Computed values

Y2Sc2InGa2N7 (Imm2) was studied in r2SCAN, where its volume per atom equals 12.0 Å3/atom. V₃Bi₂ (R-3m, rhombohedral) was studied in LDA, where its volume per atom equals 18.2 Å3/atom.